orthorhombic RbBa2RuO5 in Immm; r2SCAN meta-GGA; electron effective mass m* 4.30 m_e
triclinic C16H10N4O4 in P-1; r2SCAN+rVV10; electron effective mass m* 9.60 m_e
CaV2O(PO4)2 in Pnma; r2SCAN+U; electron effective mass m* 40.00 m_e
monoclinic Tl2PaF7 in C2/c; r2SCAN meta-GGA; electron effective mass m* 44.00 m_e
rhombohedral Ca3SiO5 in R3m; r2SCAN meta-GGA; electron effective mass m* 0.50 m_e
tetragonal Rb2Sc2As2O in I4/mmm; r2SCAN+rVV10; electron effective mass m* 0.32 m_e
monoclinic Cs2CdNp2S6 in C2/m; r2SCAN+rVV10; electron effective mass m* 9.80 m_e
monoclinic Na3SnSiO4(BO3) in P21/m; r2SCAN meta-GGA; electron effective mass m* 0.51 m_e